Computed values

[HISS] Al5PBi2Sb2 [R3m, #160]: calculated energy band gap = 0.79 eV
[HSE12s] WCrN [P4/nmm, #129]: calculated energy band gap = 0.00 eV
[DFT-HSE06] La3FeBi [R3m, #160]: calculated energy band gap = 0.00 eV
[DFT-HSE06] NiCu3 [Pm-3m], on the lattice of PtCu3: calculated energy band gap = 0.00 eV; vs experiment: unstrained Cu0.75Ni0.25 (alloy, Fm-3m): band gap = 0 eV (metallic, no gap)
[WC] Heusler LuPd2Sn: calculated energy band gap = 0.00 eV; vs experiment: band gap = 0 eV (BiF3 type, a metal, no gap)
[AK13] LiRuF6 [R-3, #148]: calculated energy band gap = 1.98 eV
[r2SCAN+D4] La2AlCd [P4/mmm, #123]: calculated energy band gap = 0.00 eV
[DFT-HSE06] InAl3P3As [Pm, #6], cell parameters taken from GaAl3P3As: calculated energy band gap = 2.04 eV
[DFT-PBEsol] GaAl2P2As [P3m1, #156], at 1.5 GPa: calculated energy band gap = 1.22 eV
[HSEsol] MgHg5ZnTe7 [R3m, #160]: calculated energy band gap = 0.30 eV
[DFT-HSE06] Ta3AlC [Cmcm, #63]: calculated energy band gap = 0.00 eV
[DFT-HSE06] zinc-blende CdSe [F-43m]: calculated energy band gap = 1.58 eV; vs experiment: band gap = 1.7 eV (zincblende, 300 K)
[PBEsol+DMFT] ordered NiTe0.25S0.75 [Pm, #6], cell parameters taken from Be4TeS3: calculated energy band gap = 0.00 eV
[DFT-HSE06] Hf3VC4 [I4/mmm]: calculated energy band gap = 0.00 eV
[DFT-HSE06] ordered Hg0.5Zn0.5S [Pna21, #33], -1% equibiaxial strain in (001): calculated energy band gap = 1.71 eV
[DFT-PBEsol] Pb4ZnS5 [I4, #79]: calculated energy band gap = 0.90 eV